According to BEEF-vdW on rescaled rev-vdW-DF2 geometries, Zn in place of one Al atom 4.2 Å below the Al/Ru-terminated RuAl(110) surface (remark: the same calculation in rev-vdW-DF2 missed its lab check on pure metals) has a substitution energy E$_{sub}$ (Zn on the Al site, elemental solid reference states) of 1.66 eV.

According to RPBE on rescaled rev-vdW-DF2 geometries, Pd substituting for one Ti atom at a depth of 4.2 Å in Al-terminated γ-TiAl(110) (indices of the four-atom cell) (remark: the same calculation in rev-vdW-DF2 missed its lab check on pure metals) has a substitution energy E$_{sub}$ (Pd on the Ti site, elemental solid reference states) of -0.42 eV.

According to PBEsol on r2SCAN geometries, W-site Au in amorphous W$_{50}$Si$_{20}$N$_{30}$ (mean over sites) (remark: not checked against measurements; a learned potential made the glass) has an E$_{sub}$ with μ_Au and μ_W set to the bulk elements of 1.79 eV.

According to RPBE on rescaled rev-vdW-DF2 geometries, the TiSi(210) slab with one Cu atom substituted at the Ti site 0.8 Å below its Si/Ti-terminated surface (axes b < c < a) (remark: the same calculation in rev-vdW-DF2 missed its lab check on pure metals) has a substitution energy E$_{sub}$ (Cu on the Ti site, elemental solid reference states) of 1.95 eV and a segregation energy relative to the equivalent site 5.1 Å below the surface (negative if this site is favored) of -0.80 eV.

At the r2SCAN+rVV10 on rescaled rev-vdW-DF2 geometries level, Zr substituting for one Al atom at a depth of 2.1 Å in Al/Ni-terminated NiAl(110) (remark: the same calculation in rev-vdW-DF2 missed its lab check on pure metals) shows a substitution energy E$_{sub}$ (Zr on the Al site, elemental solid reference states) of 0.98 eV and a segregation energy relative to the equivalent site 4.2 Å below the surface (negative if this site is favored) of -0.27 eV.

At the r²SCAN level, Bi on Ti's site in amorphous Ti35Al15N50 (mean over sites) (remark: not checked against measurements; a learned potential made the glass) shows an E$_{sub}$ with μ_Bi and μ_Ti set to the bulk elements of 5.24 eV.

According to r2SCAN+rVV10 on rescaled rev-vdW-DF2 geometries, H_Cu in the outermost atomic layer of Cu(100) (H sits at the side of the vacancy, whose formation is included) (remark: the same calculation in rev-vdW-DF2 missed its lab check on pure metals) has a substitution energy of H for Cu, H from gaseous ½ H$_2$, Cu returned to solid Cu of 0.25 eV and a segregation energy relative to the equivalent site 5.4 Å below the surface (negative if this site is favored) of -1.07 eV.

At the RPBE on r2SCAN geometries level, Ge on Ni's site in amorphous Ni60Nb40 (mean over sites) (remark: not checked against measurements; a learned potential made the glass; only 2 sites gave a value) shows an E$_{sub}$ with μ_Ge and μ_Ni set to the bulk elements of -0.23 eV.

At the RPBE on rescaled rev-vdW-DF2 geometries level, substitutional Pd on one Si site 3.2 Å below the Si-terminated Mo$_3$Si(110) surface (remark: the same calculation in rev-vdW-DF2 missed its lab check on pure metals) shows a substitution energy E$_{sub}$ (Pd on the Si site, elemental solid reference states) of 1.38 eV.

At the r2SCAN+rVV10 on rescaled rev-vdW-DF2 geometries level, Ir substituting for one Ta atom at a depth of 1.2 Å in Si-terminated TaSi$_2$(10$\bar{1}$2) (remark: the same calculation in rev-vdW-DF2 missed its lab check on pure metals) shows a substitution energy E$_{sub}$ (Ir on the Ta site, elemental solid reference states) of 0.10 eV and a segregation energy relative to the equivalent site 4.2 Å below the surface (negative if this site is favored) of -1.07 eV.

According to PBEsol on r2SCAN geometries, Sn on W's site in amorphous W36Si14N50 (mean over sites) (remark: not checked against measurements; a learned potential made the glass; the glass settled further at some sites) has an E$_{sub}$ with μ_Sn and μ_W set to the bulk elements of 1.58 eV.

According to r2SCAN+rVV10 on rescaled rev-vdW-DF2 geometries, Zn in place of one Si atom 5.1 Å below the Si/Ti-terminated Ti5Si3(0001) surface (remark: the same calculation in rev-vdW-DF2 missed its lab check on pure metals; the slab may have a lower magnetic state) has a substitution energy E$_{sub}$ (Zn on the Si site, elemental solid reference states) of 1.81 eV.

According to RPBE on r2SCAN geometries, Ta-site K in amorphous Ta$_{50}$C$_{25}$N$_{25}$ (mean over sites) (remark: not checked against measurements; a learned potential made the glass) has an E$_{sub}$ with μ_K and μ_Ta set to the bulk elements of 4.77 eV.

According to r2SCAN+rVV10 on rescaled rev-vdW-DF2 geometries, Rh on one Si site 4.5 Å below the Si-terminated hexagonal MoSi$_2$(10$\bar{1}$1) surface (remark: the same calculation in rev-vdW-DF2 missed its lab check on pure metals) has a substitution energy E$_{sub}$ (Rh on the Si site, elemental solid reference states) of 1.57 eV.

According to r2SCAN+rVV10 on rescaled rev-vdW-DF2 geometries, Ir in place of one Ti atom 4.2 Å below the TiN(100) surface (remark: the same calculation in rev-vdW-DF2 missed its lab check on pure metals) has a substitution energy E$_{sub}$ (Ir on the Ti site, elemental solid reference states) of 7.07 eV.

According to PBEsol on r2SCAN geometries, Ta-site K in amorphous Ta$_{39}$Al$_{14}$N$_{47}$ (mean over sites) (remark: not checked against measurements; a learned potential made the glass) has an E$_{sub}$ with μ_K and μ_Ta set to the bulk elements of 3.34 eV.

According to r2SCAN+rVV10 on rescaled rev-vdW-DF2 geometries, H_Ti in C49-TiSi$_2$(021) (Si termination, site depth 1.0 Å) (axes a < c < b, H sits at the side of the vacancy, whose formation is included) (remark: the same calculation in rev-vdW-DF2 missed its lab check on pure metals; the real surface would probably be partly covered by its own adatoms; metastable, as the impurity lies lower away from the site) has a substitution energy of H for Ti, H from gaseous ½ H$_2$, Ti returned to solid Ti of 3.23 eV and a segregation energy relative to the equivalent site 4.5 Å below the surface (negative if this site is favored) of -0.72 eV.

At the RPBE on rescaled rev-vdW-DF2 geometries level, Zr substituting for one Co atom at a depth of 4.3 Å in Co/Si-terminated CoSi(100) (remark: the same calculation in rev-vdW-DF2 missed its lab check on pure metals; the clean slab may be magnetic) shows an E$_f$(Zr_Co) vs. solid Zr and FM bulk Co of 2.80 eV.

According to r²SCAN, Y on W's site in amorphous WSi2 (mean over sites) (remark: not checked against measurements; a learned potential made the glass) has an E$_{sub}$ with μ_Y and μ_W set to the bulk elements of 0.35 eV.

According to BEEF-vdW on rescaled rev-vdW-DF2 geometries, Zr substituting for one Rh atom 0.7 Å beneath the stepped Rh(211) surface (remark: the same calculation in rev-vdW-DF2 missed its lab check on pure metals) has a substitution energy E$_{sub}$ (Zr on the Rh site, elemental solid reference states) of -2.62 eV and a segregation energy relative to the equivalent site 4.5 Å below the surface (negative if this site is favored) of -0.59 eV.

At the RPBE on rescaled rev-vdW-DF2 geometries level, Ta substituted for one N atom in the top plane of the N-terminated ε-TaN(10$\bar{1}$1) surface (Ta relaxes off the site) (remark: the same calculation in rev-vdW-DF2 missed its lab check on pure metals) shows a substitutional formation energy of Ta on the N site relative to bulk Ta and NH$_3$(g) − 3/2 H$_2$ of 3.53 eV.

At the BEEF-vdW on rescaled rev-vdW-DF2 geometries level, a substitutional Mn atom in the topmost atomic layer of the stepped Ru(10$\bar{1}$5) surface (remark: the same calculation in rev-vdW-DF2 missed its lab check on pure metals) shows an energy of substituting a free manganese atom for ruthenium, with the removed atom going to solid ruthenium of -3.84 eV and a segregation energy relative to the equivalent site 3.9 Å below the surface (negative if this site is favored) of -0.50 eV.

At the RPBE on r2SCAN geometries level, Zr-site Bi in amorphous Zr$_{41}$Si$_{11}$N$_{48}$ (mean over sites) (remark: not checked against measurements; a learned potential made the glass) shows an E$_{sub}$ with μ_Bi and μ_Zr set to the bulk elements of 4.51 eV.

At the BEEF-vdW on rescaled rev-vdW-DF2 geometries level, substitutional In on one Sc site 2.6 Å below the Sc-terminated ScSi(010) surface (axes c < a < b) (remark: the same calculation in rev-vdW-DF2 missed its lab check on pure metals; run without spin, though it may be magnetic) shows an In-on-Sc defect formation energy E$_f$ (chemical potentials: gas-phase InH$_3$ − 3/2 H$_2$ for In, elemental solid for Sc) of 0.87 eV and a segregation energy relative to the equivalent site 4.8 Å below the surface (negative if this site is favored) of 0.02 eV.

At the PBEsol on r2SCAN geometries level, Zr on Cu's site in amorphous Cu50Ta50 (mean over sites) (remark: not checked against measurements; a learned potential made the glass; only 2 sites gave a value) shows an E$_{sub}$ with μ_Zr and μ_Cu set to the bulk elements of 0.59 eV.

According to RPBE on r2SCAN geometries, Ta-site Ag in amorphous Ta$_{39}$Al$_{14}$N$_{47}$ (mean over sites) (remark: not checked against measurements; a learned potential made the glass) has an E$_{sub}$ with μ_Ag and μ_Ta set to the bulk elements of 2.49 eV.

At the BEEF-vdW on rescaled rev-vdW-DF2 geometries level, Mg substituting for one Zr atom at a depth of 4.3 Å in Si-terminated ZrSi$_2$(021) (axes c < a < b) (remark: the same calculation in rev-vdW-DF2 missed its lab check on pure metals) shows a substitution energy E$_{sub}$ (Mg on the Zr site, elemental solid reference states) of 3.19 eV and a segregation energy relative to the equivalent site 4.6 Å below the surface (negative if this site is favored) of 0.10 eV.

At the BEEF-vdW on rescaled rev-vdW-DF2 geometries level, Ga in place of one Si atom 3.3 Å below the Ni/Si-terminated NiSi(010) surface (axes b < a < c) (remark: the same calculation in rev-vdW-DF2 missed its lab check on pure metals) shows a Ga-on-Si defect formation energy E$_f$ (chemical potentials: gas-phase GaH$_3$ − 3/2 H$_2$ for Ga, elemental solid for Si) of -1.10 eV and a segregation energy relative to the equivalent site 5.0 Å below the surface (negative if this site is favored) of -0.04 eV.

At the BEEF-vdW on rescaled rev-vdW-DF2 geometries level, Sc_Si in WSi$_2$(112) (tetragonal phase, Si termination, depth 2.5 Å) (remark: the same calculation in rev-vdW-DF2 missed its lab check on pure metals) shows a substitution energy E$_{sub}$ (Sc on the Si site, elemental solid reference states) of 0.82 eV and a segregation energy relative to the equivalent site 4.4 Å below the surface (negative if this site is favored) of -0.25 eV.

According to PBEsol on r2SCAN geometries, Ti-site La in amorphous TiSi (mean over sites) (remark: not checked against measurements; a learned potential made the glass) has an E$_{sub}$ with μ_La and μ_Ti set to the bulk elements of 1.48 eV.

According to BEEF-vdW on rescaled rev-vdW-DF2 geometries, Pd in place of one Mo atom 3.0 Å below the Mo(100) surface (remark: the same calculation in rev-vdW-DF2 missed its lab check on pure metals) has a substitution energy E$_{sub}$ (Pd on the Mo site, elemental solid reference states) of 1.00 eV and a segregation energy relative to the equivalent site 4.6 Å below the surface (negative if this site is favored) of 0.11 eV.

At the RPBE on r2SCAN geometries level, Zr-site Ag in amorphous Zr$_{41}$Si$_{11}$N$_{48}$ (mean over sites) (remark: not checked against measurements; a learned potential made the glass) shows an E$_{sub}$ with μ_Ag and μ_Zr set to the bulk elements of 3.61 eV.